r2SCAN predicts that rhombohedral lithium metatantalate (R3c, no. 161) (LiNbO₃-type, uniaxial tension along [0001], other stress components relaxed) has a d(Ta–O) of the most stretched bond at tensile strain ε = 12.5% of 2.222 angstrom. r2SCAN gives a Clᵢ center in orthorhombic Al1 Hf1 (Cmcm, no. 63) (remark: not checked against measurements) a relative formation energy of Cl (most stable site = 0) under extreme Hf-rich conditions, at which a native defect forms at no energy cost of 1.54 eV, a relative formation energy of Cl (most stable site = 0) under extreme Al-rich conditions, at which a native defect forms at no energy cost of 0.21 eV and a formation energy relative to the most stable Cl site, at the midpoint of the chemical potential range of 0.87 eV. PW6B95-D3(BJ)//ωB97X-D3(BJ) predicts that the reactant complex of the gas-phase abstraction Ti(N(CH3)2)4 + CH3 → Ti(CH3NCH2)(N(CH3)2)3 + CH4 (doublet) (remark: not checked against measurements) has an enthalpy change from the free reactants at 298 K of -8.9 kJ mol⁻¹. PBEsol on HSE06 geometries predicts that a Hᵢ-C_{Si} pair in 4H-carborundum (4H polytype, charge 0, spin 1/2, on the hexagonal site of Si, about Cs symmetry, nucleus: C with 3 C at 1.57 Å and 1 H at 1.65 Å, part of the defect and with the most spin) has a ¹³C Fermi contact term a of 63.1 MHz, an anisotropic ¹³C HFC A_aniso (A∥ = A_iso + 2A_aniso) of 51.0 MHz and a site spin magnetisation (Voronoi-cell integration) of 0.432 electrons. RPBE//r2SCAN+rVV10 predicts that the etch step (*O)3Si(OH) + H2O(g) + H2O(g) → (*O)2Si(OH)2 + *OH + H2O(g) (H2O breaking the Si-O back bond, with a second H2O as the proton's relay) on amorphous SiO2 with 4.1 OH per nm² (at a site where one Si atom starts bonded to O at 1.59, O at 1.61, O at 1.64, O at 1.65 Å, 1.45 nm² cell) (remark: not checked against measurements; one patch of a glass that a learned potential made; one site of one small amorphous model; the surface is metastable, as it has a lower form) has an E_coads of both molecules before reaction (negative if bound) of -0.79 eV, a reaction energy ΔE = E(separated products) − E(separated reactants) of -0.84 eV, an E_rxn at the best site found, isolated reactants to isolated products of -1.05 eV and a reaction energy with products still adsorbed, relative to the separated reactants of -1.09 eV. rev-vdW-DF2 on r2SCAN+rVV10 geometries gives the reaction Si-O + H2O → Si-OH + H-O of one molecule with one Si-O bond in organosilicate glass (SiCOH) with one methyl group to each Si (modelled as Si22C22O33H66) (at one 1.62 Å bond picked for a low transition state, with the attacked Si bonded to 3 O and 1 C, and the leaving O to 2 Si at an angle of 152° to the bond) (remark: not checked against measurements; the glass is a bond-switching model) an E(pre-reaction complex) − E(empty glass) − E(free molecule) of -0.11 eV. r2SCAN predicts that an Oᵢ-Hᵢ pair in beta-trisilicon tetranitride (lowest formation energy configuration for each q) (remark: not checked against measurements) has a min eig(P_ij), elastic dipole tensor, q = +1, E_F − E_VBM = 0 (positive for expansion) of 3.3 eV, an intermediate principal value of the elastic dipole tensor (positive = expansive) for charge state +1, Fermi level at the VBM of 3.6 eV and a P_1 in the +1 charge state for E_F = E_v (elastic dipole principal values ordered P_1 ≥ P_2 ≥ P_3, positive for dilatation of the crystal) of 9.1 eV. harmonic transition-state theory on rev-vdW-DF2 predicts that the dissociation of adsorbed AlF into adsorbed Al and F on Ir(111) (remark: this method missed its lab check on barriers) has a log10(k_1/s⁻¹), forward step, T = 200 °C of -14.3, a log10(k_1/s⁻¹), forward step, T = 300 °C of -9.6, a log10(k_1/s⁻¹), forward step, T = 400 °C of -6.3, a lg(k_rev/s⁻¹) at 300 °C, site-normalised, unit coverages of 11.1 and a log10 of the reactive sticking coefficient at 300 °C of 0.0.